Computed values

When c-boron nitride is calculated with HSE, the TO phonon frequency at Γ is 1082 cm^-1. Experimentally, it has a zone-centre TO phonon of 132 meV (zincblende, 300 K, infrared reflectivity).
When rock-salt lithium chloride is calculated with BEEF-vdW, the TO phonon frequency at Γ is 168 cm^-1. Experimentally, it has a zone-centre TO phonon of 191 cm⁻¹ (table mostly at 300 K).